Calculations on LaRuGaGe2 [Imm2] with DFT (r2SCAN) yield a magnetization M of 0.00 μB/atom.